DFT results

Q: What does TPSS give for BaPdAgBiSb (P4/nmm) (1 + 1 superlattice)?
A: The theoretical electronic band gap is 0.00 eV.

Q: What does MACE-MPA-0 (machine-learned potential) give for IrNiSi₃V (#160)?
A: The mean atomic volume is 14.7 Å³/atom.

Q: What does DFT (PBEsol) give for LaLuO₈V₂ (#119) (1 + 1 superlattice)?
A: The heat of formation is -3.07 eV per atom.

Q: What does SevenNet-l3i5 (machine-learned potential) give for CuAgAlFeS4 (P2) (2 + 2 superlattice) (remark: not the ground state)?
A: The heat of formation is -0.51 eV per atom.